ωB97M-V/SMD//B3LYP-D4 run on second intermediate in the aqueous cleavage of the Sn-O bond of Sn(OH)3-OZn(OH)(H2O)2 (a cluster model of an oxide of In, Ga, Zn or Sn, such as IGZO or ITO) by H2O2 (keeping its O-O bond), 3 further explicit waters, etchant at 1 mol/L, a path on which the metal first binds the new group; at this point: with the bond whole and a new group other than water on the metal finished: Sn-O Wiberg bond order (bond to the leaving group) = 0.19, intrinsic atomic orbital charge on the central Sn = 1.93 e, intrinsic atomic orbital charge on the leaving O = -0.80 e
ωB97M-V/SMD//B3LYP-D4 run on first transition state in the aqueous cleavage of the Sn-O bond of Sn(CH3)(OH)2-OSn(OH)2CH3 (a cluster model of a tin-oxo resist) by H2PO4⁻, 3 further explicit waters, etchant at 1 mol/L, a path on which the metal first binds the new group; at this point: Sn-O forms (remark: the vibrations don't confirm a saddle) finished: Sn-O Wiberg bond order (bond to the leaving group) = 0.64, intrinsic atomic orbital charge on the central Sn = 1.85 e, intrinsic atomic orbital charge on the leaving O = -1.00 e
ωB97M-V/SMD//B3LYP-D4 run on transition state in the aqueous cleavage of the Sn-O bond of Sn(OH)3-OSn(OH)3 (a cluster model of SnO2) by OH⁻, 2 further explicit waters, etchant at 1 mol/L, hydrolysis; at this point: Sn-O breaks finished: Sn-O Wiberg bond order (bond to the leaving group) = 0.06, intrinsic atomic orbital charge on the central Sn = 1.95 e, intrinsic atomic orbital charge on the leaving O = -0.90 e
ωB97M-V/SMD//B3LYP-D4 run on third transition state in the aqueous cleavage of the Sn-O bond of Sn(OH)3-OIn(OH)2(H2O) (a cluster model of an oxide of In, Ga, Zn or Sn, such as IGZO or ITO) by H3PO4, 3 further explicit waters, etchant at 1 mol/L, a path on which the metal first binds the new group; at this point: Sn-O breaks finished: Sn-O Wiberg bond order (bond to the leaving group) = 0.05, intrinsic atomic orbital charge on the central Sn = 1.98 e, intrinsic atomic orbital charge on the leaving O = -0.93 e
ωB97M-V/SMD//B3LYP-D4 run on third transition state in the aqueous cleavage of the Sn-O bond of Sn(OH)3-OGa(OH)2(H2O) (a cluster model of an oxide of In, Ga, Zn or Sn, such as IGZO or ITO) by HF with H3O⁺, 3 further explicit waters, etchant at 1 mol/L, its parts already together, a path on which the metal first binds the new group; at this point: Sn-O breaks finished: Sn-O Wiberg bond order (bond to the leaving group) = 0.03, intrinsic atomic orbital charge on the central Sn = 2.04 e, intrinsic atomic orbital charge on the leaving O = -0.72 e
ωB97M-V/SMD//B3LYP-D4 run on the second intermediate in the aqueous cleavage of the Sn-O bond of Sn(OH)3-OZn(OH)(H2O)2 (a cluster model of an oxide of In, Ga, Zn or Sn, such as IGZO or ITO) by HF, 3 further explicit waters, etchant at 1 mol/L, a path on which the metal first binds the new group; at this point: with the bond whole and a new group other than water on the metal finished: Sn-O Wiberg bond order (bond to the leaving group) = 0.22, intrinsic atomic orbital charge on the central Sn = 1.98 e, intrinsic atomic orbital charge on the leaving O = -0.79 e, Sn-F Wiberg bond order (new bond) = 0.46
ωB97M-V/SMD//B3LYP-D4 run on intermediate formed during Sn–O scission of the SnO2 model cluster Sn(OH)3-OSn(OH)3 by aqueous HF, 1 further explicit water, etchant at 1 mol/L, a path on which the metal first binds the new group; at this point: with the bond whole and a new group other than water on the metal finished: Sn-O Wiberg bond order (bond to the leaving group) = 0.40, intrinsic atomic orbital charge on the central Sn = 2.05 e, intrinsic atomic orbital charge on the leaving O = -0.86 e, Sn-F Wiberg bond order (new bond) = 0.48
ωB97M-V/SMD//B3LYP-D4 run on third transition state in the aqueous cleavage of the Sn-O bond of Sn(OH)3-OSn(OH)2CH3 (a cluster model of a tin-oxo resist) by H2O2 (keeping its O-O bond), 3 further explicit waters, etchant at 1 mol/L, a path on which the metal first binds the new group; at this point: Sn-O breaks finished: Sn-O Wiberg bond order (bond to the leaving group) = 0.04, intrinsic atomic orbital charge on the central Sn = 1.92 e, intrinsic atomic orbital charge on the leaving O = -0.87 e
ωB97M-V/SMD//B3LYP-D4 run on second transition state in the aqueous cleavage of the Sn-O bond of Sn(OH)3-OSn(OH)2CH3 (a cluster model of a tin-oxo resist) by H2O2 (keeping its O-O bond), 3 further explicit waters, etchant at 1 mol/L, a path on which the metal first binds the new group; at this point: 2 H transfers finished: Sn-O Wiberg bond order (bond to the leaving group) = 0.32, intrinsic atomic orbital charge on the central Sn = 1.92 e, intrinsic atomic orbital charge on the leaving O = -0.84 e
ωB97M-V/SMD//B3LYP-D4 run on second intermediate in the aqueous cleavage of the Sn-O bond of Sn(OH)3-OSi(OH)3 (a cluster model of a silicate of Sn) by F⁻, 3 further explicit waters, etchant at 1 mol/L, a path on which the metal first binds the new group; at this point: with the bond whole and a new group other than water on the metal finished: Sn-O Wiberg bond order (bond to the leaving group) = 0.24, intrinsic atomic orbital charge on the central Sn = 1.97 e, intrinsic atomic orbital charge on the leaving O = -0.88 e, Sn-F Wiberg bond order (new bond) = 0.45
ωB97M-V/SMD//B3LYP-D4 run on first transition state in the aqueous cleavage of the Sn-O bond of Sn(OH)3-OSn(OH)3 (a cluster model of SnO2) by H2O2 (keeping its O-O bond), 3 further explicit waters, etchant at 1 mol/L, a path on which the metal first binds the new group; at this point: Sn-O forms finished: Sn-O Wiberg bond order (bond to the leaving group) = 0.43, intrinsic atomic orbital charge on the central Sn = 1.99 e, intrinsic atomic orbital charge on the leaving O = -0.85 e
ωB97M-V/SMD//B3LYP-D4 run on first intermediate in the aqueous cleavage of the Sn-O bond of Sn(OH)3-OGa(OH)2(H2O) (a cluster model of an oxide of In, Ga, Zn or Sn, such as IGZO or ITO) by H2O2 (keeping its O-O bond), 3 further explicit waters, etchant at 1 mol/L, a path on which the metal first binds the new group; at this point: with the bond whole and a new group other than water on the metal finished: Sn-O Wiberg bond order (bond to the leaving group) = 0.66, intrinsic atomic orbital charge on the central Sn = 1.95 e, intrinsic atomic orbital charge on the leaving O = -1.00 e
ωB97M-V/SMD//B3LYP-D4 run on third transition state in the aqueous cleavage of the Sn-O bond of Sn(OH)3-OZn(OH)(H2O)2 (a cluster model of an oxide of In, Ga, Zn or Sn, such as IGZO or ITO) by H2O2 (keeping its O-O bond), 3 further explicit waters, etchant at 1 mol/L, a path on which the metal first binds the new group; at this point: Sn-O breaks finished: Sn-O Wiberg bond order (bond to the leaving group) = 0.03, intrinsic atomic orbital charge on the central Sn = 1.95 e, intrinsic atomic orbital charge on the leaving O = -0.86 e
ωB97M-V/SMD//B3LYP-D4 run on transition state in the aqueous cleavage of the Sn-O bond of Sn(OH)3-OSn(OH)3 (a cluster model of SnO2) by acid hydrolysis with H3O⁺, no further explicit waters, etchant at 1 mol/L, hydrolysis; at this point: Sn-O breaks and H transfer finished: Sn-O Wiberg bond order (bond to the leaving group) = 0.06, intrinsic atomic orbital charge on the central Sn = 2.04 e, intrinsic atomic orbital charge on the leaving O = -0.87 e
ωB97M-V/SMD//B3LYP-D4 run on first transition state of Sn-O bond breaking in the aqueous etching of SnO2 by HF (modeled with the Sn(OH)3-OSn(OH)3 cluster), 2 further explicit waters, etchant at 1 mol/L, a path on which the metal first binds the new group; at this point: Sn-F forms and H transfer finished: Sn-O Wiberg bond order (bond to the leaving group) = 0.47, intrinsic atomic orbital charge on the central Sn = 1.99 e, intrinsic atomic orbital charge on the leaving O = -0.84 e, Sn-F Wiberg bond order (forming bond) = 0.07
ωB97M-V/SMD//B3LYP-D4 run on second intermediate in the aqueous cleavage of the Sn-O bond of Sn(CH3)(OH)2-OSn(OH)2CH3 (a cluster model of a tin-oxo resist) by HO2⁻ (keeping its O-O bond), 3 further explicit waters, etchant at 1 mol/L, a path on which the metal first binds the new group; at this point: with the bond whole and a new group other than water on the metal finished: Sn-O Wiberg bond order (bond to the leaving group) = 0.49, intrinsic atomic orbital charge on the central Sn = 1.83 e, intrinsic atomic orbital charge on the leaving O = -0.88 e
ωB97M-V/SMD//B3LYP-D4 run on first transition state in the aqueous cleavage of the Sn-O bond of Sn(OH)3-OIn(OH)2(H2O) (a cluster model of an oxide of In, Ga, Zn or Sn, such as IGZO or ITO) by oxalic acid, 3 further explicit waters, etchant at 1 mol/L, a path on which the metal first binds the new group; at this point: Sn-O forms (remark: the vibrations don't confirm a saddle) finished: Sn-O Wiberg bond order (bond to the leaving group) = 0.48, intrinsic atomic orbital charge on the central Sn = 1.99 e, intrinsic atomic orbital charge on the leaving O = -0.86 e
ωB97M-V/SMD//B3LYP-D4 run on second transition state in the aqueous cleavage of the Sn-O bond of Sn(OH)3-OSn(OH)3 (a cluster model of SnO2) by NH2OH (by its O), 3 further explicit waters, etchant at 1 mol/L, a path on which the metal first binds the new group; at this point: 2 H transfers finished: Sn-O Wiberg bond order (bond to the leaving group) = 0.38, intrinsic atomic orbital charge on the central Sn = 1.93 e, intrinsic atomic orbital charge on the leaving O = -0.86 e
ωB97M-V/SMD//B3LYP-D4 run on Sn-O scission intermediate (SnO2 model cluster: Sn(OH)3-OSn(OH)3, etchant: F⁻, solvent: water), 3 further explicit waters, etchant at 1 mol/L, a path on which the metal first binds the new group; at this point: with the bond whole and a new group other than water on the metal finished: Sn-O Wiberg bond order (bond to the leaving group) = 0.19, intrinsic atomic orbital charge on the central Sn = 1.98 e, intrinsic atomic orbital charge on the leaving O = -0.69 e, Sn-F Wiberg bond order (new bond) = 0.46
ωB97M-V/SMD//B3LYP-D4 run on intermediate in the aqueous cleavage of the Sn-O bond of Sn(OH)3-OSn(OH)2CH3 (a cluster model of a tin-oxo resist) by HCl, 3 further explicit waters, etchant at 1 mol/L, its parts already together, a path on which the metal first binds the new group; at this point: with the bond whole and a new group other than water on the metal finished: Sn-O Wiberg bond order (bond to the leaving group) = 0.33, intrinsic atomic orbital charge on the central Sn = 1.82 e, intrinsic atomic orbital charge on the leaving O = -0.84 e, Sn-Cl Wiberg bond order (new bond) = 0.63
ωB97M-V/SMD//B3LYP-D4 run on first transition state in the aqueous cleavage of the Sn-O bond of Sn(OH)3-OSi(OH)3 (a cluster model of a silicate of Sn) by H3PO4, 3 further explicit waters, etchant at 1 mol/L, a path on which the metal first binds the new group; at this point: Sn-O forms finished: Sn-O Wiberg bond order (bond to the leaving group) = 0.62, intrinsic atomic orbital charge on the central Sn = 2.02 e, intrinsic atomic orbital charge on the leaving O = -1.02 e, Sn-O Wiberg bond order (forming bond) = 0.04
ωB97M-V/SMD//B3LYP-D4 run on first transition state in the aqueous cleavage of the Sn-O bond of Sn(OH)3-OGa(OH)2(H2O) (a cluster model of an oxide of In, Ga, Zn or Sn, such as IGZO or ITO) by H2O2 (keeping its O-O bond), 3 further explicit waters, etchant at 1 mol/L, a path on which the metal first binds the new group; at this point: Sn-O forms finished: Sn-O Wiberg bond order (bond to the leaving group) = 0.75, intrinsic atomic orbital charge on the central Sn = 1.97 e, intrinsic atomic orbital charge on the leaving O = -1.01 e, Sn-O Wiberg bond order (forming bond) = 0.05
ωB97M-V/SMD//B3LYP-D4 run on the transition state in the aqueous cleavage of the Sn-O bond of Sn(OH)3-OSn(OH)3 (a cluster model of SnO2) by water, 4 further explicit waters, in pure water, hydrolysis; at this point: Sn-O breaks finished: Sn-O Wiberg bond order (bond to the leaving group) = 0.06, intrinsic atomic orbital charge on the central Sn = 1.96 e, intrinsic atomic orbital charge on the leaving O = -0.90 e
ωB97M-V/SMD//B3LYP-D4 run on second transition state (TS2) in the mechanism by which NH3 cleaves the Sn–O bond of Sn(OH)3-OSn(OH)3 (a cluster representing SnO2) in water, 3 further explicit waters, etchant at 1 mol/L, a path on which the metal first binds the new group; at this point: Sn-O breaks finished: Sn-O Wiberg bond order (bond to the leaving group) = 0.04, intrinsic atomic orbital charge on the central Sn = 1.96 e, intrinsic atomic orbital charge on the leaving O = -0.91 e
ωB97M-V/SMD//B3LYP-D4 run on second transition state in the aqueous cleavage of the Sn-O bond of Sn(OH)3-OIn(OH)2(H2O) (a cluster model of an oxide of In, Ga, Zn or Sn, such as IGZO or ITO) by H3PO4, 3 further explicit waters, etchant at 1 mol/L, a path on which the metal first binds the new group; at this point: Sn-O forms finished: Sn-O Wiberg bond order (bond to the leaving group) = 0.43, intrinsic atomic orbital charge on the central Sn = 1.97 e, intrinsic atomic orbital charge on the leaving O = -0.87 e, Sn-O Wiberg bond order (forming bond) = 0.07
ωB97M-V/SMD//B3LYP-D4 run on second transition state in the aqueous cleavage of the Sn-O bond of Sn(CH3)(OH)2-OSn(OH)2CH3 (a cluster model of a tin-oxo resist) by HO2⁻ (keeping its O-O bond), 3 further explicit waters, etchant at 1 mol/L, a path on which the metal first binds the new group; at this point: 2 H transfers finished: Sn-O Wiberg bond order (bond to the leaving group) = 0.62, intrinsic atomic orbital charge on the central Sn = 1.82 e, intrinsic atomic orbital charge on the leaving O = -0.94 e
ωB97M-V/SMD//B3LYP-D4 run on the fourth transition state in the aqueous cleavage of the Sn-O bond of Sn(CH3)(OH)2-OSn(OH)2CH3 (a cluster model of a tin-oxo resist) by two HF, 3 further explicit waters, etchant at 1 mol/L, its parts already together, a path on which the metal first binds the new group; at this point: 3 H transfers finished: Sn-O Wiberg bond order (bond to the leaving group) = 0.60, intrinsic atomic orbital charge on the central Sn = 1.88 e, intrinsic atomic orbital charge on the leaving O = -0.98 e
ωB97M-V/SMD//B3LYP-D4 run on the intermediate in the aqueous cleavage of the Sn-O bond of Sn(CH3)(OH)2-OSn(OH)2CH3 (a cluster model of a tin-oxo resist) by HF with H3O⁺, 3 further explicit waters, etchant at 1 mol/L, its parts already together, a path on which the metal first binds the new group; at this point: with the bond whole and a new group other than water on the metal finished: Sn-O Wiberg bond order (bond to the leaving group) = 0.31, intrinsic atomic orbital charge on the central Sn = 1.89 e, intrinsic atomic orbital charge on the leaving O = -0.87 e, Sn-F Wiberg bond order (new bond) = 0.44
ωB97M-V/SMD//B3LYP-D4 run on first intermediate in the aqueous cleavage of the Sn-O bond of Sn(OH)3-OSi(OH)3 (a cluster model of a silicate of Sn) by F⁻, 3 further explicit waters, etchant at 1 mol/L, a path on which the metal first binds the new group; at this point: with the bond whole and a new group other than water on the metal finished: Sn-O Wiberg bond order (bond to the leaving group) = 0.51, intrinsic atomic orbital charge on the central Sn = 1.98 e, intrinsic atomic orbital charge on the leaving O = -1.06 e, Sn-F Wiberg bond order (new bond) = 0.44